At the r2SCAN ΔSCF on r2SCAN+rVV10 geometries level, an O atom (bonded to C, and to Al of the surface; O-C 1.19 Å, O-surface Al 1.97 Å) of intact adsorbed CoCp(CO)2 on clean (10-10)-oriented AlN surface (adsorbed at an areal density of 1.08/nm²) (remark: its lab check passed, but had no case like this) shows a core-level O 1s binding energy (from the vacuum level of the adsorbate-free surface, calibrated to one measured line) of 538.55 eV. According to r2SCAN, a scandium vacancy paired with zirconium at the scandium position in cubic Sc2O3 (space group Ia-3, no. 206) (-2 charge state, at the Sc site coordinated by 6 O (2.12 Å) and the one coordinated by 6 O (2.08–2.16 Å)) has a Bader charge of O (one atom 1.5 Å from the defect's centre) of -1.31 e, a Bader charge of O (one atom 1.6 Å from the defect's centre) of -1.31 e, a Bader charge of O (one atom 2.7 Å from the defect's centre) of -1.31 e, a Bader charge of O (mean over 2 atoms 2.8 Å from the defect's centre) of -1.38 e, a Bader charge of Sc (mean over 2 atoms 2.8 Å from the defect's centre) of 2.06 e and a Bader charge of O (one atom 3.0 Å from the defect's centre) of -1.31 e. According to ωB97M-V/C-PCM//B3LYP-D4 with no outer waters, the aqueous redox couple [VOCl2(OH)(H2O)]⁻/[VCl2(OH)2(H2O)2]⁻, written as [VOCl2(OH)(H2O)]⁻ + H2O + H⁺ + e⁻ ⇌ [VCl2(OH)2(H2O)2]⁻ (remark: the same calculation in ωB97M-V/SMD missed its lab check) has a standard reduction potential vs SHE of 0.33 V. At the r2SCAN level, an oxygen interstitial paired with germanium at the zirconium position in monoclinic ZrO2 (charge 0, at a 4-fold site of O, C1 symmetry, local vibrational mode: the only one, mainly a stretch of O-O) (remark: its lab check passed, but had no case like this; the structure may be metastable in r2SCAN) shows a harmonic wavenumber of 970 cm-1, a harmonic wavenumber (¹⁸O in place of ¹⁶O at the defect's O) of 946 cm-1 and a harmonic wavenumber (¹⁸O in place of ¹⁶O at an O 1.43 Å from the defect's O) of 940 cm-1. At the transition-state theory on r2SCAN+rVV10 level, the reaction In(CH3)3(g) → In(CH3)2* + CH3* (dissociative adsorption; In(CH3)2 goes to the Si rest atom and CH3 to the Si adatom) at an adatom and the nearest rest atom (bare Si and bare Si) on clean Si(111)-(2×2) adatom reconstruction (1.54 nm² slab cell) (remark: this method missed its lab check on barriers) shows a log10 of the rate constant of crossing the barrier in s⁻¹ (from the adsorbed state, 400 °C) of 12.1, a log10 of the rate constant of crossing the barrier in s⁻¹ (from the adsorbed state, 600 °C) of 12.2, a log10 of the rate constant of crossing the barrier in s⁻¹ (from the adsorbed state, 800 °C) of 12.2 and a log10 of the rate constant of crossing the barrier in s⁻¹ (from the adsorbed state, 1000 °C) of 12.3. At the HISS + one-dimensional multiphonon theory with HSE06 coupling level, W on Hf's site next to a vacancy of O in monoclinic HfO2 (space group P21/c) (on the O site with 3 Hf neighbours at a mean 2.08 Å, net spin 2 μB at charge -2 and 1 μB at charge -3) (remark: the spin is unsure; other routes probably dominate; such values missed their lab check badly, and real capture can be far faster) shows a direct multiphonon capture cross-section at 300 K (electron capture at charge -2) of 1.2e-20 cm². At the r2SCAN + T-matrix and Boltzmann transport level, tantalum at the gallium position in cubic GaAs ([defect] = 1×10²⁰ cm⁻³, q = +2, ignoring scattering from mobile carriers) (remark: this method missed its lab check on dopants that give free carriers; the defect's scattering is probably a little low) shows a lattice thermal conductivity at 300 K (with only the defect's force-constant change) of 25.6 W/(m K). According to r2SCAN on HSE06 geometries, scandium at the hafnium position paired with fluorine at the oxygen position in HfZrO4 (space group Pc, no. 7) (polar orthorhombic phase, Hf and Zr in alternate (001) planes, charge -1, spin 1/2, on the O site with 2 Hf and 1 Zr at a mean 2.11 Å, about C1 symmetry, nucleus: O with 2 Hf at 2.13 to 2.27 Å and 2 Zr at 2.14 to 2.17 Å, 2.17 Å from the atom with the most spin) has a quadrupole coupling eQVzz/h of ¹⁷O of 1.15 MHz and a net spin on the atom (in its Voronoi cell) of 0.064 electrons. At the ωB97M-V/SMD//B3LYP-D4 with no outer waters level, the aqueous conversion of [Nb(O2)3(H2O)2]⁻ (roughly dodecahedral, singlet, ligand bound by 6 O) to [Nb(HO2)(O2)2(OH)]⁻ (pentagonal pyramidal, singlet, ligand bound by 5 O, protonated at O) (balanced by liquid water; ligand, in any protonation state: peroxide) (remark: not checked against measurements) shows a standard Gibbs energy change at 25 °C of 11.6 kJ/mol. At the optB88-vdW//rev-vdW-DF2 level, SiH3CH3 adsorbed on the Ni/Si-terminated (111) surface of NiSi precovered with 1.3 iPr-amd per nm² (1.54 nm² cell, iPr-amd: N,N'-diisopropylacetamidinate) (remark: the same calculation in rev-vdW-DF2 missed its lab check on clean surfaces; an adsorbed state may be short-lived) shows an adsorption energy (negative if bound) of -0.58 eV. According to HSE06, an oxygen vacancy paired with zinc at the copper position in cubic Cu2O (space group Pn-3m, no. 224) (ground-state structure at each charge state q) (remark: not checked against measurements) has a relaxation volume (charge -1, Fermi level at the valence band top) of -11.4 Å³, a relaxation volume (charge -1, Fermi level at the conduction band bottom) of -15.3 Å³, a slope of the formation energy with tensile biaxial strain in the (001) plane (charge -1, Fermi level at the valence band top, minimum over orientations) of 17 meV/%, a slope of the formation energy with tensile biaxial strain in the (001) plane (charge -1, Fermi level at the valence band top, maximum over orientations) of 35 meV/%, a slope of the formation energy with tensile strain under uniaxial stress along [110] (charge -1, Fermi level at the valence band top, minimum over orientations) of -9 meV/% and a slope of the formation energy with tensile strain under uniaxial stress along [110] (charge -1, Fermi level at the valence band top, maximum over orientations) of 20 meV/%. At the HSE06 on r2SCAN geometries level, P-doped InAs (F-43m, 5.6×10²⁰ cm⁻³, 3.12% of As sites substituted) (periodic impurity array (q = 0), undoped r2SCAN+rVV10 latt. params., w/o SOC) (remark: not checked against measurements) shows a number of free carriers per dopant in the host's bands of 0.00, a computed band gap of the undoped host of 0.381 eV and a computed gap between the doped cell's filled and empty bands (at the sampled k-points) of 0.390 eV.